DFT results

BaSnF6 in Fm-3m, #225, neutral Cu at an interstitial site (Cu_i), 32 atoms/cell | AM05 | net spin magnetization integrated over the cell: 1 μB | maximum atom-resolved spin moment: 0.547 μB
fluorite CaF2, Bi dopant on a Ca site (Bi_Ca), 1 out of 8 | DFT (LDA) | net spin magnetization integrated over the cell: 1 μB | maximum atom-resolved spin moment: 0.309 μB
Mg2MnI6, neutral Mg-site vacancy (V_Mg) in a sheet, 36 atoms/cell | optPBE-vdW | net spin magnetization integrated over the cell: 18 μB | maximum atom-resolved spin moment: 4.308 μB
CsCaAt3 in P6_3/mmc, #194, Ba dopant on a Cs site (Ba_Cs), 1 out of 6 | SCAN+rVV10 (remark: doubtful: the moment doesn't fit the electron count, so bands are partly filled on this k-mesh) | net spin magnetization integrated over the cell: 0.750 μB | maximum atom-resolved spin moment: 0.085 μB
Y2Sc4InN7 in C2/m, #12, neutral Sc-site vacancy (V_Sc) (site 1 of 2), 42 atoms/cell | DFT (r2SCAN) (remark: doubtful: the moment doesn't fit the electron count, so bands are partly filled on this k-mesh) | net spin magnetization integrated over the cell: 2.336 μB | maximum atom-resolved spin moment: 0.326 μB
K6MnTe4 in P63mc, Fe substituting for Mn, 1 in 4 | r2SCAN+rVV10 | net spin magnetization integrated over the cell: 19 μB | maximum atom-resolved spin moment: 4.501 μB
CsAsH2 in Cm, #8, neutral Cs-site vacancy (V_Cs), 48 atoms/cell | DFT (PBEsol) (remark: doubtful: the moment doesn't fit the electron count, so bands are partly filled on this k-mesh) | net spin magnetization integrated over the cell: 0.749 μB | maximum atom-resolved spin moment: 0.012 μB
Sn3SeTe2 in P-3m1, #164, Cl dopant on a Se site (Cl_Se), 1 out of 4 | MS-PBEl (remark: doubtful: the moment doesn't fit the electron count, so bands are partly filled on this k-mesh) | net spin magnetization integrated over the cell: 0.554 μB | maximum atom-resolved spin moment: 0.027 μB
ScInMn2O6 in R3, #146, Ga dopant on an In site (Ga_In), 1 out of 4 | DFT (PBEsol) | net spin magnetization integrated over the cell: 32 μB | maximum atom-resolved spin moment: 3.644 μB
Ti2ZrMoTe8, neutral Ti-site vacancy (V_Ti) in a sheet, 24 atoms/cell | DFT (r2SCAN) (remark: not the ground state; doubtful) | net spin magnetization integrated over the cell: 2.258 μB
Li3NbO4 in Pmn2_1, #31, neutral Li-on-Nb antisite defect (Li_Nb), 32 atoms/cell | MVS | net spin magnetization integrated over the cell: 4 μB | maximum atom-resolved spin moment: 0.852 μB
ordered Mg0.5Cd0.5Se in P-4m2, #115, Sb dopant on a Se site (Sb_Se), 1 out of 16 | DFT (LDA) | net spin magnetization integrated over the cell: 1 μB | maximum atom-resolved spin moment: 0.494 μB
SrSiO3 in Pm-3m, #221, Nb dopant on a Sr site (Nb_Sr), 1 out of 7 | DFT (r2SCAN) | net spin magnetization integrated over the cell: 2.97 μB | maximum atom-resolved spin moment: 2.074 μB
paratellurite (TeO2), Cu dopant on a Te site (Cu_Te), 1 out of 16 | DFT (PBEsol) (remark: doubtful: the moment doesn't fit the electron count, so bands are partly filled on this k-mesh) | net spin magnetization integrated over the cell: 0.556 μB | maximum atom-resolved spin moment: 0.070 μB
Sr2ZrPbO6 in P2_1/c, #14, La dopant on a Zr site (La_Zr), 1 out of 4 | DFT (r2SCAN) | net spin magnetization integrated over the cell: 1 μB | maximum atom-resolved spin moment: 0.130 μB
CoAg4Al3 in R3m, #160, neutral Al-on-Ag antisite defect (Al_Ag) (site 1 of 4), 32 atoms/cell | DFT (r2SCAN) (remark: doubtful) | net spin magnetization integrated over the cell: 3.322 μB
beta-FeSi2, Cu dopant on a Si site (Cu_Si) (site 1 of 2), 1 out of 16 | r2SCAN+rVV10 | net spin magnetization integrated over the cell: 3 μB | maximum atom-resolved spin moment: 1.497 μB
ilmenite LiNbO3, Fe dopant on a Li site (Fe_Li), 1 out of 8 | mBEEF | net spin magnetization integrated over the cell: 3 μB | maximum atom-resolved spin moment: 3.522 μB
Cs2PtCl2Br2 in Pmm2, #25, O dopant on a Br site (O_Br), 1 out of 8 | DFT (PBEsol) | net spin magnetization integrated over the cell: 1 μB | maximum atom-resolved spin moment: 0.478 μB
GeI2 in R-3m, #166, Te dopant on an I site (Te_I) (site 2 of 3), 16.7% Te-doped | optPBE-vdW (remark: doubtful) | net spin magnetization integrated over the cell: 0.277 μB | maximum atom-resolved spin moment: 0.065 μB
Mg2MnCl6, S dopant on a Cl site (S_Cl) (next to 1 Mg and 2 Mn) in a sheet, 1 out of 18 | r2SCAN+rVV10 | net spin magnetization integrated over the cell: 14 μB | maximum atom-resolved spin moment: 4.546 μB
B4N3P in Amm2, #38, neutral P-site vacancy (V_P), 64 atoms/cell | rMS-RPBEl | net spin magnetization integrated over the cell: 0.999 μB | maximum atom-resolved spin moment: 0.157 μB
In6Se5S in P3m1, #156, Zn dopant on an In site (Zn_In) (site 2 of 6), 1 out of 18 | r2SCAN+D3(BJ) (remark: doubtful) | net spin magnetization integrated over the cell: 0.138 μB | maximum atom-resolved spin moment: 0.014 μB
BaPb2S3 in P-3m1, #164, P dopant on a S site (P_S) (next to 3 Ba and 3 Pb), 16.7% P-doped | DFT (r2SCAN) (remark: doubtful: the moment doesn't fit the electron count, so bands are partly filled on this k-mesh) | net spin magnetization integrated over the cell: 0.755 μB | maximum atom-resolved spin moment: 0.257 μB